Calculated properties

amorphous InGaZnO4 of low density (4.75 g/cm³), O atom (neighbours Zn at 1.92 Å (which has 4 O), In at 2.09 Å (4 O), In at 2.45 Å (6 O), In at 2.48 Å (5 O); 2.73 Å from the defect) at an O vacancy (charge +2; the missing O was bonded to 2 In and 1 Zn; nearest metals In at 2.2 Å, Zn at 2.3 Å, In at 2.4 Å, Ga at 3.2 Å and In at 3.5 Å), 1 eV broadening, energy scale calibrated to ZnO's measured peak / LAK with a full core hole on r2SCAN geometries (remark: such values missed their lab check; a learned potential made the glass; includes a lasting rearrangement of the glass) / photon energy at which the O K-edge absorption cross section first reaches 0.25 Mb: 529.71 eV / centre of gravity of the oxygen K-edge X-ray absorption spectrum over 528–548 eV: 538.02 eV / oxygen K-edge absorption peak energy (1st of 4 peaks): 530.1 eV / E<sub>peak</sub> (O K-edge XAS, 2nd of 4 peaks): 532.5 eV / O K-edge XAS peak energy E<sub>peak</sub> (3rd of 4): 538.7 eV / photon energy of the 4th of 4 absorption maxima at the oxygen K edge: 542.4 eV
CHNH(a) → CH(a) + NH(a) on the ruthenium (0001) surface / RPBE//rev-vdW-DF2 (remark: not checked against measurements) / ΔE<sub>r</sub> (each adsorbed species calculated separately): -0.88 eV
Si2N2O (space group Cmc21), B on Si's site, charge +1, spin 1, about C1 symmetry, nucleus: Si with 1 O at 1.61 Å and 3 N at 1.70 to 1.82 Å, 3.4 Å from the atom with the most spin, mean of 2 alike / r2SCAN on HSE06 geometries / local spin population from Voronoi analysis: -0.007 electrons
decomposition of surface-bound MoF<sub>6</sub> to surface-bound MoF<sub>5</sub> and F on Mo(321) with 10.8 coadsorbed H atoms per nm², 1.11 nm² cell / harmonic transition-state theory on r2SCAN+rVV10//rev-vdW-DF2 (remark: the same calculation in rev-vdW-DF2 missed its lab check on clean surfaces' barriers; an adsorbed state may be short-lived; a ligand has nearly left the adsorbed molecule; may be too fast, as any rise to the separated fragments isn't counted; further bonds break past the saddle) / 200 °C forward rate constant, log10(k/s⁻¹): 12.4 / 300 °C forward rate constant, log10(k/s⁻¹): 12.4 / 400 °C forward rate constant, log10(k/s⁻¹): 12.4
wurtzite AlN (space group P63mc), vacancy of N, net spin 0 μB at charge +3 and 1 μB at charge +2 / hybrid DFT (HSE06) (remark: such values missed their lab check) / emission bandwidth at 0 K for electron capture by a center of charge +3: 0.58 eV
sulfur at the coincidence-lattice interface of rhodium (111) with the oxygen-terminated (0001) face of α-quartz SiO<sub>2</sub>, substituting on the most compressed Rh site, one solute atom per 0.81 nm², matched at 13:4 surface cells, rotated by 13.9°, SiO2 strained by -1.5% and -1.5% / DFT (r2SCAN) (remark: not checked against measurements; an idealized interface, with no sites tried inside the SiO2) / solute segregation energy, referenced to a substitutional site in bulk Rh (negative values favour segregation): -0.67 eV
CFC(O)O on Cu(111) / rev-vdW-DF2 / Bader charge on the adsorbate (net): -1.03 e / work function change upon adsorption at one adsorbate per 0.9 nm²: 1.15 eV / upper end of the adsorbate's harmonic vibrational spectrum: 1681 1/cm
surface reaction Al(CH<sub>3</sub>)Cl* → Al(CH<sub>3</sub>)* + Cl* on the Al-terminated γ-TiAl(110) surface / harmonic transition-state theory on rev-vdW-DF2 (remark: this method missed its lab check on barriers) / 200 °C forward rate constant, log10(k/s⁻¹): 11.1 / 300 °C forward rate constant, log10(k/s⁻¹): 11.4 / 400 °C forward rate constant, log10(k/s⁻¹): 11.6 / 300 °C reverse rate constant per site at unit coverages, log10(k/s⁻¹): 12.0
SiH2Cl2 adsorbed on Si-terminated TiSi(210) (axes b < c < a) / rev-vdW-DF2 (remark: this method missed its lab check) / adsorption energy E<sub>ads</sub> (negative = bound): -1.51 eV / formation energy relative to HCl(g), SiH<sub>4</sub>(g) and H<sub>2</sub>(g): -3.10 eV
molybdenum mononitride (space group #62), migration of the Ti interstitial, axes b < c < a / RPBE on r2SCAN geometries (remark: not checked against measurements; the perfect host can distort, which makes this less sure) / migration energy along [100]: 1.42 eV / barrier to long-range 3D migration: 2.14 eV / dissolution energy of Ti at the rate-limiting saddle point (reference: bulk titanium): 6.66 eV
indium antimonide, interstitial B atom / hybrid DFT (HSE06) / closest boron–indium distance, charge state +1: 2.17 Å
β-gallium oxide (space group #12), Ga-site Pt, in its lowest form at each charge / DD-r2SCAN (remark: the supercell may bias an open shell's anisotropy; not checked against measurements) / strain derivative of the formation energy in charge state 0 under tensile biaxial strain in the (001) plane: -119 meV/% / ∂E<sub>form</sub>/∂ε for [100] uniaxial loading with free lateral relaxation, tensile strain positive, charge 0: 0 meV/%
orthorhombic Hf<sub>0.5</sub>Zr<sub>0.5</sub>O<sub>2</sub>(100) slab supported on non-crystalline SiO<sub>2</sub>, O atom (bonded to 1 Si at 1.67 Å, 1 Hf at 2.14 Å and 1 Zr at 2.19 Å; 2.1 Å from the defect's centre; 0.5 Å into the orthorhombic Hf0.5Zr0.5O2 from the interface) at an O vacancy (charge +2; 0.3 Å into the orthorhombic Hf0.5Zr0.5O2 from the interface) in a stack / r2SCAN ΔSCF on HSE06 geometries (remark: atoms' shifts narrowly missed their lab check; one small model of the interface; the alloy is an ordered stand-in; includes a wider rearrangement of the stack; atoms move off their sites; the defect has rebonded away from its first site) / core-level O 1s binding-energy shift (relative to the mean line inside the orthorhombic Hf0.5Zr0.5O2 without the defect): 1.74 eV
amorphous In-Ga-Zn oxide (In:Ga:Zn = 1:4:1), O atom (bonded to 3 Ga and 1 Zn; to 2 Ga and 2 Zn without the defect; 3.97 Å from the defect) at an O vacancy holding one H (charge -1; as H on metal; the missing O was bonded to 3 Ga; nearest metals Ga at 1.8 Å, Ga at 2.0 Å, Ga at 2.3 Å, In at 2.8 Å and Ga at 2.9 Å) / LAK on r2SCAN geometries (remark: such values missed their lab check; a learned potential made the glass; metals trap two of the electrons, and in HSE06 such forms are almost never as stable as charge +1; includes a lasting rearrangement of the glass) / oxygen-17 quadrupolar coupling C_Q: -3.14 MHz
hydroxylated wurtzite ZnO(0001), with 5.6 bridging OH per nm², surface Zn atom (bonded to 4 O; 1.3 Å below the adsorbate-free surface's top heavy atom; one of 3 alike) beside reacted GaMe3 (split into C2H6Ga (on O) and CH3 (on Zn)), coverage 0.92 per nm² / r2SCAN ΔSCF on r2SCAN+rVV10 geometries (remark: its lab check passed, but had no case like this; the slab has an unscreened polarization field; other products may be lower) / Zn 2p3/2 final-state shift vs. the substrate line: 0.18 eV
Al3Sc (space group Pm-3m), interstitial N / r2SCAN + defect scattering theory (remark: not checked against measurements) / dρ_0/dc (c → 0): 17.7 μΩ cm per at.%